formula  symmetry  method  remark  direct absorption onset at α = 1 μm⁻¹ [eV]  calculated offset of the absorption onset above the band gap [eV]  direct absorption onset at α = 10 μm⁻¹ [eV]  direct optical absorption coefficient α at λ = 589 nm [per μm]  maximum theoretical PV efficiency for a 0.5-micrometer-thick absorber (direct absorption only) [%]
rhombohedral trilead bis(orthophosphate)  -  r²SCAN shifted to the HSE06 gap with spin–orbit coupling  -  4.31  0.19  5.02  0.00  0.0
CoSb(PO4)2  #2  r²SCAN+U shifted to the HSE06 gap  -  3.50  0.45  5.49  0.00  1.5
LiGa(PO4)F  #2  r²SCAN shifted to the HSE06 gap  -  7.61  0.94  8.35  0.00  0.0
Rb2ZnO2  #72  r²SCAN shifted to the HSE06 gap  -  3.67  0.09  4.84  0.00  0.7
Co2V2O7 (cobalt(II) pyrovanadate)  #14  r²SCAN+U shifted to the HSE06 gap  -  3.48  0.04  3.67  0.00  1.4
NdMoBO6  #14  r²SCAN shifted to the HSE06 gap  4f levels left out  5.30  0.26  5.47  0.00  0.0
C16H20Br6N6O2Re  #2  r²SCAN+rVV10 shifted to the HSE06 gap  -  3.16  0.22  4.13  0.00  1.5
Cu3B2P2O9(HPO4)(OH)2  Cc  r²SCAN shifted to the HSE06 gap  -  3.77  0.06  4.58  0.00  0.3
HfGeCl6  P-31c  r²SCAN+rVV10 shifted to the HSE06 gap  -  4.32  0.03  4.33  0.00  0.0
Ti3O5(OH)2  C2/m  r²SCAN+rVV10 shifted to the HSE06 gap  -  4.84  0.06  5.04  0.00  0.0
NaAg2PuBr6  #148  r²SCAN+rVV10 shifted to the HSE06 gap  -  4.01  0.73  5.66  0.00  0.5
Ag2PS3 (silver hexathiohypodiphosphate)  #14  r²SCAN shifted to the HSE06 gap  -  3.12  0.12  3.57  0.00  3.2
Sr3Y(BO3)3  R-3  r²SCAN shifted to the HSE06 gap  -  7.09  0.66  7.55  0.00  0.0
Ca2VO4Br  #57  r²SCAN shifted to the HSE06 gap  -  4.32  0.17  5.13  0.00  0.0
C8H14N2O7S2  P2/c  r²SCAN+rVV10 shifted to the HSE06 gap  -  4.92  0.00  4.93  0.00  0.0
Co(NO3)2·2H2O  #14  r²SCAN+U+rVV10 shifted to the HSE06 gap  -  4.52  0.18  5.02  0.00  0.0